Q: What does r²SCAN0+SOC give for orthorhombic Pb3SnS4 in Amm2?
A: The calculated lowest direct band-gap energy E_dir is 1.879 eV.

Q: What does PBEsol give for rhombohedral Li2ReBr6 in R-3 (remark: not the ground state)?
A: The net magnetic moment μ is 0.33 μ_B/atom.